1. Ba6La2Ga4O15 (No. 9): HSE06 calculated energy gap 5.18 eV